Formula & Case & Method & Remark & Δz above the uppermost heavy atom of the adsorbate-free surface [Å] \\
\hline
hydroxylated monoclinic HfO2(001) surface (7.6 bridging OH/nm²) & F atom (bonded to Mo; F-Mo 1.84 Å; one of 2 alike) of intact adsorbed MoF6, coverage 0.95 × 10¹⁴ cm⁻² & r²SCAN+rVV10 & at best metastable, as a reacted form is lower & 2.6 \\